Calculated properties

LDA run on Zr4Mo4Al3Ga (Amm2, no. 38) finished: DOS within ~0.4 eV of EF = 0.552 states/eV per atom